formula; symmetry; method; result
mitrofanovite Pt3Te4; -; vdW-DF-cx; magnetization M 0.00 μ_B/atom
TaHfTe; P4/nmm, #129; r2SCAN; "r.m.s. velocity on the Fermi surface 3.69 10⁵ m/s; r2SCAN plasma frequency anisotropy ωp,max − ωp,min 1.90 eV"
BiSrI; P4/nmm, #129; PBEsol; formation energy from the elements -1.20 eV atom⁻¹
Al2BP3O12; C2, #5; r2SCAN; formation energy from the elements -2.70 eV atom⁻¹
Pd2YLaSi6; P4mm, #99; r2SCAN; "crystallographic density Dx 5.68 g/cc; decomposition energy (negative if stable) 60 meV per atom; cohesive energy of the solid 5.09 eV atom⁻¹; density of states at the Fermi energy 0.27 per eV per atom"
HgCsCl3; P3221, #154; r2SCAN+rVV10; electron effective mass 0.46 m0
NiAs-type ScTe; P63/mmc; linear response in PBEsol; electron-phonon interaction constant λ 0.37
Ir4Os3Co2C; P-3m1, #164; PBEsol; "crystallographic density Dx 19.68 g/cc; density of states at the Fermi energy 0.81 per eV per atom"
H4F7N; P1, #1; optB86b-vdW; V/N 11.7 Å3/atom
KIr2B2; I4/mmm; r2SCAN; "r2SCAN plasma frequency 3.70 eV; r2SCAN resistivity of a square wire of width 8 nm at 300 K 26.8 μΩ·cm; phonon-limited electrical resistivity at 77 K from the Ziman formula 3.15 μΩ·cm; phonon-limited temperature coefficient of resistivity α (r2SCAN, 300 K) 0.42 % per K; r2SCAN Drude scattering time τ at 300 K 13.4 fs; resistivity ratio of the least conductive to the most conductive direction at the r2SCAN level 11.30"
KBaPt2P2; P-3m1; r2SCAN; formation energy from the elements -0.89 eV atom⁻¹
Rb3RhH6; P-3m1; r2SCAN; magnetization M 0.00 μ_B/atom
BiPr; Fm-3m, #225; r2SCAN+rVV10; V/N 34.7 Å3/atom
Sn2InCl5; P21/c, #14; r2SCAN; "crystallographic density Dx 3.76 g/cc; decomposition energy (negative if stable) 20 meV per atom; cohesive energy of the solid 3.03 eV atom⁻¹"
WRbO2F2; P4/mmm, #123; r2SCAN+rVV10; "lowest of the three principal plasma energies 0.14 eV; solar absorptance of a flat surface 53 %; plasmonic quality factor −ε1/ε2 at 633 nm 0.50; R at 633 nm 58 %"
Ti3Sb; Pm-3n, #223; PBEsol; "Allen–Dynes logarithmic average frequency 15.0 meV; clean-limit London penetration depth 82 nm; superconducting coherence length in the clean limit 5 nm; relative width of the superconducting gap distribution on the Fermi surface 26 %; λep⟨(ħω)²⟩ 536 meV²"